| Formula | Symmetry | System | Functional | Remark | Transverse orbital magnetoresistance Δρ/ρ (averaged over three axes, with field times mean free path at 100 T nm) [%] | Transverse orbital magnetoresistance Δρ/ρ (averaged over three axes, with field times mean free path at 1000 T nm) [%] | Longitudinal orbital magnetoresistance Δρ/ρ (averaged over three axes, with field times mean free path at 100 T nm) [%] | Longitudinal orbital magnetoresistance Δρ/ρ (averaged over three axes, with field times mean free path at 1000 T nm) [%] |
|---|---|---|---|---|---|---|---|---|
| YPtIn | P-62m, no. 189 | r2SCAN structure | LAK + Boltzmann transport with a constant mean free path | not checked against measurements | 2.3 | 48 | 1.1 | 18 |
| CaPd<sub>2</sub>Si<sub>2</sub> | I4/mmm, no. 139 | r2SCAN structure | HSE06 + Boltzmann transport with a constant mean free path | not checked against measurements | 1.2 | 35 | 0.69 | 19 |
| YNiAl | P-62m, no. 189 | r2SCAN structure | r²SCAN with spin–orbit coupling + Boltzmann transport with a constant mean free path | not checked against measurements | 2.2 | 56 | 1.2 | 26 |
| HfOs | Pm-3m, no. 221 | r2SCAN structure | HSE06 + Boltzmann transport with a constant mean free path | not checked against measurements | 1.5 | 71 | 0.18 | 2.0 |
| IrTe<sub>2</sub> | C2/m, no. 12 | r2SCAN structure, axes b < c < a | r²SCAN + Boltzmann transport with a constant mean free path | not checked against measurements | 0.91 | 33 | 0.70 | 24 |
| L21 Cu<sub>2</sub>ScAl | - | r2SCAN structure | r²SCAN + Boltzmann transport with a constant mean free path | not checked against measurements | 0.68 | 38 | 0.21 | 4.3 |
| ZrNi<sub>2</sub>Al<sub>5</sub> | I4/mmm, no. 139 | r2SCAN structure | PBEsol + Boltzmann transport with a constant mean free path | not checked against measurements | 1.5 | 42 | 0.57 | 16 |
| Hf<sub>2</sub>PdH<sub>2</sub> | I4/mmm, no. 139 | r2SCAN structure | r²SCAN + Boltzmann transport with a constant mean free path | not checked against measurements | 1.1 | 33 | 0.53 | 14 |
| ZrCd | P4/nmm | r2SCAN structure | r²SCAN with spin–orbit coupling + Boltzmann transport with a constant mean free path | not checked against measurements | 1.2 | 45 | 0.65 | 17 |
| CaCu | P2<sub>1</sub>/m, no. 11 | r2SCAN structure, axes b < a < c | HSE06 + Boltzmann transport with a constant mean free path | not checked against measurements | 5.7 | 95 | 2.1 | 23 |
| CaZn<sub>2</sub>Ge<sub>2</sub> | I4/mmm, no. 139 | r2SCAN structure | r²SCAN with spin–orbit coupling + Boltzmann transport with a constant mean free path | not checked against measurements | 2.9 | 73 | 1.4 | 18 |
| ScRh6P4 | P-6 | r2SCAN structure | r²SCAN with spin–orbit coupling + Boltzmann transport with a constant mean free path | not checked against measurements | 1.1 | 31 | 0.43 | 11 |
| RhZn<sub>13</sub> | C2/m, no. 12 | r2SCAN structure, axes c < b < a | LAK + Boltzmann transport with a constant mean free path | not checked against measurements | 2.7 | 52 | 1.3 | 21 |
| gamma-ZrH | P42/mmc | r2SCAN structure | PBEsol + Boltzmann transport with a constant mean free path | not checked against measurements | 0.77 | 33 | 0.14 | 5.3 |
| η-AuSn<sub>4</sub> | Ccce, no. 68 | r2SCAN structure, axes c < a < b | r²SCAN with spin–orbit coupling + Boltzmann transport with a constant mean free path | not checked against measurements | 4.3 | 86 | 1.9 | 30 |
| Pd2PbBi | Cm | r2SCAN structure, axes c < a < b | LAK + Boltzmann transport with a constant mean free path | not checked against measurements | 2.7 | 54 | 1.3 | 25 |